Computed values

We ran PBE+D3(BJ) on 1T-stannic selenide (+2.4% (0001) biaxial strain) and found that its lowest zone-center optical phonon frequency (negative if imaginary) is 128.4 cm⁻¹. We ran r2SCAN on ordered ScSe0.75S0.25 (#221) and found that its lowest zone-center optical phonon frequency (negative if imaginary) is 59.37 cm⁻¹.